Formula & Space group & Method & Remark & Theoretical bandgap [eV] \\
\hline
Ti$_4$Mo$_2$Zn$_3$C$_3$ & C2/c, no. 15 & r²SCAN & - & 0.0 \\
C23H22O5 & P1 & HSE & - & 3.4 \\
Ba$_4$Ag$_2$Mn$_2$O$_2$(AsO$_3$)(AsO$_4$)$_3$ & P1, no. 1 & HSE & - & 2.5 \\
NaTl$_2$SbCl$_6$ & P2$_1$/c, no. 14 & HSE & - & 3.9 \\
RbGaGeSe$_3$ & Cmcm, no. 63 & r2SCAN+rVV10 & - & 0.6 \\
TlNiS & P2$_1$/c, no. 14 & HSE & - & 0.3 \\
CsAmS$_2$ & R$\bar{3}$m, no. 166 & HSE & - & 1.4 \\
RaLaBr$_5$ & C2/c, no. 15 & r2SCAN+rVV10 & - & 3.6 \\
CuScSe$_2$ & C2/m, no. 12 & HSE & - & 1.4 \\
Sc$_6$GeP$_2$Te$_3$ & C2/m, no. 12 & r²SCAN & - & 0.0 \\
K2Ba(CO3)2 & R-3m & HSE & - & 5.0 \\
HfNbAu & P4/nmm, no. 129 & r²SCAN & - & 0.0 \\
FrGd$_2$CuS$_4$ & Cmcm, no. 63 & r2SCAN+rVV10 & - & 1.1 \\
Tl$_2$HfI$_6$ & R$\bar{3}$, no. 148 & HSE & - & 2.9 \\
Rb$_2$SnTe$_3$O$_{12}$ & R$\bar{3}$m, no. 166 & HSE & - & 2.8 \\
strontium zirconium trioxide & Imma, no. 74 & HSE & - & 5.1 \\
BaBi6O4(AsO4)4 & P-1 & r²SCAN & - & 3.9 \\
La$_2$NiPt$_3$Zn$_4$ & P$\bar{4}$m2, no. 115 & r²SCAN & - & 0.0 \\
full-Heusler Fe$_2$HfSi & - & HSE & - & 2.0 \\
CsAgH2Cl4 & I222 & HSE & - & 4.9 \\
Sr$_3$Cu$_2$Ga$_7$ & R$\bar{3}$m, no. 166 & r²SCAN & - & 0.0 \\
PrSm$_3$S$_6$ & P2$_1$/m, no. 11 & HSE & 4f levels left out & 1.8 \\
Rb$_2$Y$_2$ZrS$_6$ & C2/m, no. 12 & HSE & - & 2.9 \\
C$_5$H$_{10}$Br$_2$O$_2$ & P2$_1$/c, no. 14 & HSE & - & 6.2 \\
Sr$_2$MgGa$_4$Al$_3$ & P$\bar{4}$m2, no. 115 & r²SCAN & - & 0.0 \\
Sr$_5$PbSe$_6$ & C2/m, no. 12 & r2SCAN+rVV10 & - & 2.8 \\
C$_{11}$H$_9$N$_5$S & P$\bar{1}$, no. 2 & HSE & - & 2.5 \\
AgNScZr$_{2}$ & P4/mmm, no. 123 & r²SCAN & - & 0.0 \\
C$_{12}$H$_{22}$Cl$_2$CoN$_2$O$_{12}$ & P$\bar{1}$, no. 2 & HSE & - & 3.9 \\
CrMnP$_2$ & Pmn2$_1$, no. 31 & HSE & - & 0.0 \\
NaCa$_2$Br$_5$ & Cmcm, no. 63 & r2SCAN+rVV10 & - & 5.0 \\
Sr$_5$SeS$_4$ & C2/m, no. 12 & HSE & - & 3.3 \\